[r2SCAN meta-GGA] PbZn3Se2Te2 (space group R3m): CBM effective mass = 0.54 m_e
[DFT (PBEsol)] Al3As2Sb (space group P31m): CBM effective mass = 0.12 m_e
[HSE06 hybrid DFT] Al3P2As (space group P3m1): CBM effective mass = 0.31 m_e
[DFT (PBEsol)] Pb5CdS6 (space group P-3m1) (remark: doubtful): CBM effective mass = 0.23 m_e
[DFT-LDA] Zn3PI3 (space group Pm): CBM effective mass = 0.17 m_e
[DFT (PBEsol)] Mg2PdO4 (space group Cmmm) (remark: doubtful): CBM effective mass = 0.74 m_e
[HSE06+D3(BJ)] Al4Se4BrClI2 (space group P1) (remark: doubtful): CBM effective mass = 0.39 m_e
[r2SCAN meta-GGA] CsSnSb (space group R3m): CBM effective mass = 0.10 m_e
[AM05] Ba3TiSn2O9 (space group P-3m1): CBM effective mass = 0.35 m_e
[r2SCAN meta-GGA] Hg2CdZnTe4 (space group I-4): CBM effective mass = 0.04 m_e
[r2SCAN+D3(BJ)] H2ScBr5 (space group P1) (remark: doubtful): CBM effective mass = 1.80 m_e
[r2SCAN meta-GGA] K4ZnSb2 (space group R-3m): CBM effective mass = 0.25 m_e
[rev-vdW-DF2] Ba2Sr2AsSe2I (space group P2/m): CBM effective mass = 0.39 m_e
[DFT-LDA] SrBiSbSnO6 (space group R3): CBM effective mass = 1.51 m_e
[r2SCAN meta-GGA] Cs2Ag2HfSe2S2 (space group C2): CBM effective mass = 0.36 m_e
[r2SCAN meta-GGA] Sr2Ca2Mg2P2BiSb (space group Cm): CBM effective mass = 0.34 m_e